First-principles data

Compound & Case & Method & Remark & Cu 2p3/2 core-level binding energy relative to E$_F$ (calibrated against one experimental peak) [eV] & Cu 2p3/2 BE shift from the substrate signal [eV] \\
\hline
bare Cu(111) surface & surface Cu atom (bonded to 9 Cu, and to Ni of the adsorbate; level with the adsorbate-free surface's top heavy atom; one of 3 alike) beside the adsorbed product of the step Ni(CO)4 → Ni(CO)3* + CO*, adsorbed at an areal density of 1.14/nm² & RPBE ΔSCF on r2SCAN+rVV10 geometries & its lab check passed, but had no case like this; the product may have lower forms & 932.64 & -0.17 \\